crystal, case, theory, remark, result
"Mg-substituted GaAs (F-43m, Ga-site dopant fraction 6.25%, dopant concentration 1.4×10²¹ cm⁻³)", "periodically doped with neutral impurities, r2SCAN cell parameters from before doping, excluding SOC", LAK on r²SCAN geometries, not checked against measurements, Ec(L) − E_CBM in the undoped host 0.276 eV; doping-induced shift of the L valley relative to the conduction band edge -0.029 eV
"molecular N2 trapped interstitially in an amorphous In/Ga/Zn oxide, In:Ga:Zn = 2:1:3", "site adjoining a void, optimized at q = 0 to molecular N2, one N with no M–N bond, the other with a 2.48 Å bond to Zn, εF at the CBM, chemical potential from N2 gas", r²SCAN, a learned potential made the glass; not checked against measurements; without dispersion; one site in one model, formation energy in charge state 0 1.15 eV